Computed values

Q: What does r2SCAN+rVV10 give for HfZrMn2Fe2P4 in C222?
A: The density of states within about 0.4 eV of the Fermi level is 0.514 states/eV per atom and the energy of mixing from ZrMnFeP2 and HfMnFeP2 in the I-4m2 structure is 0.734 meV/atom.

Q: What does WC give for monoclinic Ni3Cu2Ga in P2/m?
A: The density of states within about 0.4 eV of the Fermi level is 0.717 states/eV per atom.

Q: What does DFT (PBEsol) give for cubic Ti3GaC in Pm-3m?
A: The density of states within about 0.4 eV of the Fermi level is 0.649 states/eV per atom.

Q: What does hybrid DFT (HSE06) give for Bi2Rh in C2/m (remark: doubtful)?
A: The density of states within about 0.4 eV of the Fermi level is 0.454 states/eV per atom.

Q: What does hybrid DFT (HSE06) give for tetragonal TiNb2 in I4/mmm?
A: The density of states within about 0.4 eV of the Fermi level is 1.273 states/eV per atom.

Task: estimate the r2SCAN-L result for hexagonal Ta2VN3 in P-62c.
Answer: density of states within about 0.4 eV of the Fermi level 0.245 states/eV per atom

Q: What does DFT (r2SCAN) give for trigonal HfNb2C3 in P-3m1?
A: The density of states within about 0.4 eV of the Fermi level is 0.267 states/eV per atom.

Task: estimate the DFT (r2SCAN) result for orthorhombic Ca2MgAg in Cmmm.
Answer: density of states within about 0.4 eV of the Fermi level 0.727 states/eV per atom and highest zone-centre vibration of the computed cell 197.2 cm⁻¹

Q: What does optPBE-vdW give for monoclinic Zn2HgGe3As6 in C2?
A: The density of states within about 0.4 eV of the Fermi level is 0.188 states/eV per atom.

Task: estimate the DFT (LDA) result for orthorhombic HfNb4Mo in Amm2.
Answer: density of states within about 0.4 eV of the Fermi level 1.208 states/eV per atom

Q: What does DFT (PBEsol) give for tetragonal Ir4PdAuZn6 in I4/mmm?
A: The density of states within about 0.4 eV of the Fermi level is 0.495 states/eV per atom, the shear modulus (Hill average) is 77.58 GPa, the Young's modulus (Hill average) is 206.7 GPa, the highest zone-centre vibration of the computed cell is 239.6 cm⁻¹, the Poisson's ratio (Hill average) is 0.332 and the longitudinal speed of sound in a polycrystal is 4.566 km/s.

Q: What does sX-LDA give for cubic ordered FeSi0.25Ge0.75 in Im-3m (remark: doubtful)?
A: The density of states within about 0.4 eV of the Fermi level is 0.165 states/eV per atom.

Q: What does r2SCAN+D3(BJ)-ATM give for monoclinic LaYSc2Au4Ga4 in C2/m?
A: The density of states within about 0.4 eV of the Fermi level is 0.429 states/eV per atom.

Task: estimate the DFT (r2SCAN) result for monoclinic Ni6Au3ZnCu2 in C2/m.
Answer: density of states within about 0.4 eV of the Fermi level 0.878 states/eV per atom, spin polarisation near the Fermi level -59.84 % and largest spin moment on one atom 0.570 μB

Task: estimate the hybrid DFT (HSE06) result for tetragonal CuTi2Sb3 in P-4m2.
Answer: density of states within about 0.4 eV of the Fermi level 0.478 states/eV per atom

Q: What does r2SCAN+D3(BJ)-ATM give for monoclinic WTiSn2S8 in C2/m?
A: The density of states within about 0.4 eV of the Fermi level is 0.393 states/eV per atom.

Q: What does DFT (r2SCAN) give for Ga5Sb3N6As2 in P3m1 (on the lattice of Ga5Al3N6As2)?
A: The density of states within about 0.4 eV of the Fermi level is 0.164 states/eV per atom.

Task: estimate the rev-vdW-DF2 result for 1T-palladium diselenide.
Answer: density of states within about 0.4 eV of the Fermi level 0.400 states/eV per atom

Task: estimate the r2SCAN+SOC result for Cu2HgSnSe2STe in Cm.
Answer: density of states within about 0.4 eV of the Fermi level 0.113 states/eV per atom and energy of mixing from Cu2HgSnSe3Te and Cu2HgSnS3Te in the Cm structure -3.695 meV/atom

Q: What does DFT (r2SCAN) give for tetragonal HfZrVNi in P4mm?
A: The density of states within about 0.4 eV of the Fermi level is 0.879 states/eV per atom, the spin polarisation near the Fermi level is -30.05 %, the highest zone-centre vibration of the computed cell is 216.3 cm⁻¹ and the largest spin moment on one atom is 2.027 μB.

Q: What does DFT (r2SCAN) give for orthorhombic FeCoB in Ima2?
A: The density of states within about 0.4 eV of the Fermi level is 0.517 states/eV per atom, the spin polarisation near the Fermi level is -52.72 %, the highest zone-centre vibration of the computed cell is 559.8 cm⁻¹, the largest spin moment on one atom is 2.561 μB and the energy of mixing from Fe2B and Co2B in the I4/mcm structure is -22.18 meV/atom.

Task: estimate the WC result for hexagonal Hf3Rh3Ni2B in P-62m.
Answer: density of states within about 0.4 eV of the Fermi level 0.468 states/eV per atom

Q: What does DFT (LDA) give for CaAg3Ga2 in Cmmm?
A: The density of states within about 0.4 eV of the Fermi level is 0.346 states/eV per atom.

Task: estimate the LDA (VWN) result for AlB2-type NbB2 in P6/mmm.
Answer: density of states within about 0.4 eV of the Fermi level 0.347 states/eV per atom

Q: What does MS-B86bl give for tetragonal Ta2Ni4Al3Ge3 in I4/mmm?
A: The density of states within about 0.4 eV of the Fermi level is 0.326 states/eV per atom.

Q: What does DFT (PBEsol) give for MgYZn2In in F222?
A: The density of states within about 0.4 eV of the Fermi level is 0.472 states/eV per atom and the highest zone-centre vibration of the computed cell is 286.9 cm⁻¹.

Task: estimate the hybrid DFT (HSE06) result for MnZn12 in Im-3 (on the lattice of MnAl12).
Answer: density of states within about 0.4 eV of the Fermi level 0.300 states/eV per atom, spin polarisation near the Fermi level -4.71 % and largest spin moment on one atom 4.156 μB

Q: What does DFT (LDA) give for cubic HfIn3N4 in Pm-3m?
A: The density of states within about 0.4 eV of the Fermi level is 0.242 states/eV per atom, the highest zone-centre vibration of the computed cell is 485.8 cm⁻¹ and the energy of mixing from HfN and InN in the Fm-3m structure is 160.3 meV/atom.

Task: estimate the DFT (r2SCAN) result for Sn5SiC6 in Cm.
Answer: density of states within about 0.4 eV of the Fermi level 0.099 states/eV per atom, shear modulus (Hill average) 79.75 GPa, Young's modulus (Hill average) 197.4 GPa, highest zone-centre vibration of the computed cell 947.2 cm⁻¹, energy of mixing from SiC and SnC in the Imm2 structure 65.82 meV/atom and Poisson's ratio (Hill average) 0.237

Q: What does PBEsol+D3 give for tetragonal Au2CuAgIn8 in I4/mmm?
A: The density of states within about 0.4 eV of the Fermi level is 0.339 states/eV per atom.

Task: estimate the hybrid DFT (HSE06) result for monoclinic Ta8ZrNb3 in C2/m.
Answer: density of states within about 0.4 eV of the Fermi level 1.138 states/eV per atom and energy of mixing from Ta2Nb and Ta2Zr in the I4/mmm structure 23.18 meV/atom

Q: What does HSEsol give for monoclinic Bi2Pd in C2/m?
A: The density of states within about 0.4 eV of the Fermi level is 0.357 states/eV per atom.